Simulation summary

- monoclinic InWO4 (C2/m, monoclinic): r2SCAN with independent particles and G0W0's gap ε∞ (IPA) 5.46, maximum theoretical power conversion efficiency (PCE) of a solar absorber layer 500 nm thick 10.7 %, α at λ = 589 nm 0.00 per μm
- Mg5Zn2Se7 (P3m1): r2SCAN with independent particles and G0W0's gap ε∞ (IPA) 5.70, maximum theoretical power conversion efficiency (PCE) of a solar absorber layer 500 nm thick 11.1 %, α at λ = 589 nm 0.72 per μm
- monoclinic YSiHBrF3 (P2/m, monoclinic): r2SCAN with independent particles and HSE06's gap ε∞ (IPA) 2.89, maximum theoretical power conversion efficiency (PCE) of a solar absorber layer 500 nm thick 2.1 %, α at λ = 589 nm 0.00 per μm
- hexagonal lithium vanadium disulfide (LiVS2) (P6_3/mmc, hexagonal): r2SCAN+rVV10 with independent particles and HSE06's gap ε∞ (IPA) 11.43, α at λ = 589 nm 35.81 per μm